Simulation summary

crystal  system  theory  remark  result
Zn at the Mo(110)/α-quartz SiO₂(0001) coincidence interface with O-terminated SiO₂  on the highest-compression Mo site, 1 solute per 1.19 nm², 17:6 surface-cell ratio, 4.7° in-plane rotation, SiO₂ under -0.9% and -4.3% strain  DFT (r2SCAN)  not checked against measurements; an idealized interface, with no sites tried inside the SiO2; the partner has distorted  solute binding energy relative to a substitutional site in bulk Mo, negative if bound -0.35 eV
bcc Mo Σ11 (332)[1-10] symmetric tilt grain boundary containing Bi  solute coverage of one atom per 0.93 nm²  DFT (PBEsol)  the same calculation in r2SCAN missed its lab check  segregation energy at the most stable site, relative to a substitutional site in bulk Mo (negative = favorable segregation) -1.40 eV